Calculated properties

Compound; Space group; System; measured; Method; Remark; Result
MnCo2Sn; P4/mmm; -; MnCo2Sn (L2_1, Fm-3m): ordered moment = 3.6 μB (for Mn); HSE06 hybrid DFT; -; "density of states within about 0.4 eV of the Fermi level 0.413 states/eV per atom; spin polarisation near the Fermi level -38.44 %; largest spin moment on one atom 4.045 μB"
SnMgSeTe; P63mc; -; -; DFT-LDA; -; calculated band gap 0.7 eV
Mg3Cd3S2Te4; Cm; -; -; PET-OMat-S (machine-learned potential); -; bulk modulus 40 GPa
Mn2FeGe; F-43m; -; -; DFT (PBEsol); doubtful; net magnetic moment 0.5 μB per atom
TiTaRe2Mo2; Imm2; (1,1) superlattice; -; r2SCAN meta-GGA; -; density of states within about 0.4 eV of the Fermi level 0.996 states/eV per atom
Ti2Cu3Ag3; P21/m; (2,2) superlattice; -; PET-MAD-S 1.6 (machine-learned potential); -; "shear modulus (Hill average) 41.81 GPa; Young's modulus (Hill average) 112.3 GPa; Poisson's ratio (Hill average) 0.343; longitudinal speed of sound in a polycrystal 4.527 km/s; transverse speed of sound in a polycrystal 2.216 km/s; elastic Debye temperature 301.3 K"
TaWAs2; P21/c; (2,2) superlattice; -; MS-PBEl; -; density of states within about 0.4 eV of the Fermi level 0.454 states/eV per atom
Ca2GeSiN4; I-4; -; -; optPBE-vdW; -; volume 13 Å³ per atom